Formula	Space group	System	Method	Result
LiInO2	P4/mmm	at 5 GPa	rev-vdW-DF2	lattice parameter a 3.740 Å; lattice parameter c 2.880 Å; density 6.337 g/cc; average nearest-neighbor distance 1.993 Å; minimum first-shell distance around Li 1.870 Å; largest Li–ligand distance in the first coordination shell 1.870 Å
PbSnO2	P4/nmm	+1.6% biaxial strain in the (001) plane	PBE+D3(BJ)	E_strain 3.690 meV atom⁻¹; mean in-plane stress σ∥ (positive = tensile) 2.015 GPa
MgIn3	Pm-3m	-	DFT (r2SCAN)	formation energy from the elements -0.06 eV atom⁻¹
WMoO6	P4/nmm	P4/nmm order with 100% unlike pairs	DFT (PBEsol)	formation energy from the elements -2.08 eV atom⁻¹